DFT results

amorphous SiO2 with 4.1 OH per nm², carrying the product of O-H* + Mo(C6H6)2 → O-Mo(C6H6)(C6H6·H)*, reaction Mo(C6H6)(C6H6·H)* + H2 → MoH(C6H6)(C6H6·H)* + H* (with that H on an atom that held the fragment, and then MoC12H14 leaves to the gas), 1.45 nm² cell by HSE06-D3(BJ)//r2SCAN+rVV10 (remark: not checked against measurements; a lower path may exist; one patch of a glass that a learned potential made; the precursor's own reaction is doubtful; the slab has a lower form) → activation barrier from the adsorbed state 0.66 eV, apparent barrier (transition state vs. separated reactants) 0.55 eV
clean GaN(11-20), reaction AlCl3(g) → AlCl2* + Cl* (dissociative adsorption; AlCl2 goes to the N atom and Cl to the Ga atom) at two bonded surface atoms (bare Ga and bare N), 1.14 nm² cell by RPBE//r2SCAN+rVV10 (remark: r2SCAN+rVV10 missed its lab check on barriers) → activation energy from the adsorbed state 1.57 eV, ΔE‡ relative to separated reactants -0.30 eV, E$_{a}$,rev 0.16 eV
4H-SiC(0001) with bilayer-height steps and H termination away from the reaction site, reaction SiHCl(g) → SiHCl* (addition to dangling bonds; one Si atom bonds to the bare site) at a bare C atom at a step's edge, a neighbouring C bears H, 2.62 nm² cell by r2SCAN+rVV10 (remark: this method missed its lab check on barriers; no saddle was found) → activation barrier from the start of the path 0.00 eV
otherwise clean Si(001)-2×1, strained by −3.0% in its plane, reaction SiH2Cl* → SiH2* + Cl* (decomposition of an adsorbed fragment; the group's Cl moves to a surface Si atom that is three or more bonds from its site, and its Si atom bonds to a surface Si atom that is two bonds from its site) at the two atoms of one dimer (Si-SiH2Cl and Si-Cl), 2.22 nm² cell by r2SCAN+rVV10 (remark: this method missed its lab check on barriers; a state with two lone dangling bonds may have a lower, spin-polarized form) → E$_{act}$ 0.49 eV, E$_{a}$,rev 1.10 eV
Si$_{0.5}$Ge$_{0.5}$(100)-(2×1) slab with every dimer atom bonded to a single H, etch step (*Si)2(*SiH)GeH + HCl(g) → (*Si)(*SiH)GeHCl + *SiH (HCl breaking the Ge-Si back bond), at a site where one Ge atom starts bonded to H at 1.54, Si at 2.40, Si at 2.41, Si at 2.44 Å, 1.22 nm² cell by r2SCAN+rVV10 (remark: this method missed its lab check on barriers; a lower path may exist; one random arrangement of the alloy; other bonds change too) → activation energy from the adsorbed state 1.83 eV, energy of the transition state relative to the isolated reactants 1.64 eV, reverse barrier from an intermediate 0.49 eV, highest overall barrier between any state and a later state on the energy profile 1.83 eV
β-phase Si$_{3}$N$_{4}$ (0001) surface functionalized with NH$_{2}$ at 6.0 groups/nm² and NH at 6.0 groups/nm², etch step (*N)ZrF3 + H2O(g) → *NH + ZrF3(OH)(g) (H2O breaking the last Zr-N back bond; once the site has reacted with 2 HF; Zr in place of the reacting Si atom; the site also has a dative bond to *NH2), 1.50 nm² cell by RPBE//r2SCAN+rVV10 (remark: r2SCAN+rVV10 missed its lab check on barriers) → activation energy from the adsorbed state 0.73 eV, E(TS) − E(separated reactants) 0.70 eV, reverse barrier from the adsorbed products 1.06 eV, overall activation barrier including desorption (largest uphill energy difference from any state to a later one) 0.73 eV
AlN(0001), with NH2 on three in four of the top Al atoms and NH3 on the rest, reaction N-H* + HfI4 → N-HfI3* + HI, 1.00 nm² cell by rev-vdW-DF2//r2SCAN+rVV10 (remark: r2SCAN+rVV10 missed its lab check on barriers; the polar slab has an unscreened field) → activation barrier from the adsorbed state 0.44 eV, apparent barrier (transition state vs. separated reactants) -0.89 eV
clean (100) surface of TiN, reaction benzotriazole → C6H5N3* (with its ring open), 1.16 nm² cell by r2SCAN+rVV10 (remark: this method missed its lab check on barriers) → activation barrier from the adsorbed state 0.27 eV, apparent barrier (transition state vs. separated reactants) -1.38 eV
hydroxylated ZrO$_{2}$(-111) in the monoclinic phase, with 4.5 bridging OH/nm², reaction O-H* + SiMe2(NMe2)2 → O-SiMe2(NMe2)* + HNMe2 (SiMe2(NMe2)2 = bis(dimethylamino)dimethylsilane), 1.33 nm² cell by r2SCAN+rVV10 (remark: this method missed its lab check on barriers; includes a rearrangement of the surface) → activation barrier from the adsorbed state 1.04 eV
hydroxylated α-Al2O3(0001), with 15.3 bridging OH per nm², reaction O-H* + AlMe3 → O-AlMe2* + CH4 (first ligand exchange), 1.37 nm² cell by rev-vdW-DF2//r2SCAN+rVV10 (remark: r2SCAN+rVV10 missed its lab check on barriers) → activation energy from the adsorbed state 0.83 eV, apparent activation energy (TS relative to the separated reactants) -0.66 eV, reverse barrier from the adsorbed products 1.89 eV
clean W(110), reaction SiMe2(nOct)(NMe2) → SiMe2(nOct)* + NMe2* (SiMe2(nOct)(NMe2) = (dimethylamino)dimethyl(octyl)silane), 1.48 nm² cell by rev-vdW-DF2//r2SCAN+rVV10 (remark: r2SCAN+rVV10 missed its lab check on barriers; a lower path may exist; crowded by its periodic images) → activation barrier from the adsorbed state 0.74 eV, apparent barrier (transition state vs. separated reactants) -1.16 eV
hydroxylated β-Ga$_{2}$O$_{3}$(010) with a terminal-OH coverage of 5.8 per nm² and a bridging-OH coverage of 5.8 per nm², reaction O-H* + InEt3 → O-InEt2* + C2H6 (first ligand exchange), 1.37 nm² cell by HSE06-D3(BJ)//r2SCAN+rVV10 (remark: r2SCAN+rVV10 missed its lab check on barriers) → activation energy from the adsorbed state 0.60 eV, apparent activation energy (TS relative to the separated reactants) -0.68 eV, reverse barrier from the adsorbed products 1.60 eV, overall barrier height, largest energy difference between any state and a later, higher one, counting desorption 0.60 eV
a-HfO$_{2}$ with an OH site density of 6.7 sites/nm², reaction O-H* + HfCp(NMe2)3 → O-Hf(NMe2)3* + CpH (HfCp(NMe2)3 = (cyclopentadienyl)tris(dimethylamido)hafnium), 1.19 nm² cell by ωB97M-V//r2SCAN+rVV10 (remark: r2SCAN+rVV10 missed its lab check on barriers; a higher saddle may lie on the way; crowded by its periodic images; includes a rearrangement of the surface; one patch of a glass that a learned potential made; other bonds change too) → activation barrier from the adsorbed state 1.53 eV
clean Pt(111), reaction Ru(dmbd)(CO)3 → C9H9O3Ru* + H* (by C-H scission; Ru(dmbd)(CO)3 = tricarbonyl(2,3-dimethylbutadiene)ruthenium), 1.07 nm² cell by r2SCAN+rVV10 (remark: this method missed its lab check on barriers; its electronic state is in doubt; the adsorbed molecule has a nearly broken bond) → activation barrier from the adsorbed state 0.53 eV
LaAlO$_{3}$ glass, reaction La-O + NH3 → La-NH2 + H-O of one molecule with one La-O bond, at one 2.37 Å bond picked for a low product, with the attacked La bonded to 6 O, and the leaving O to 4 La at angles of 96°, 115° and 138° to the bond by rev-vdW-DF2 on r2SCAN+rVV10 geometries (remark: barely checked against measurements; a learned potential made the glass; other bonds change too; probably about 0.2 eV too low, to judge by coupled cluster on molecules; the search is unsure in glasses with a metal; includes the molecule's move from another atom, where it may react more easily; the attacked bond doesn't fully break) → E$_{a}$ (from the molecule's lowest state next to the bond) 1.80 eV
otherwise H-terminated Ge(001)-(2×1), reaction Cl* + H* → HCl(g) (recombinative desorption) at neighbouring atoms of two dimers in one row (Ge-Cl and Ge-H), 2.56 nm² cell by HSE06-D3(BJ)//r2SCAN+rVV10 with a ωB97M-V cluster correction (remark: r2SCAN+rVV10 missed its lab check on barriers; no saddle was found) → E$_{act}$ 2.46 eV